DFT-r2SCAN gives Sc2AlGaO6 (space group R3) a theoretical band-gap energy of 5.5 eV.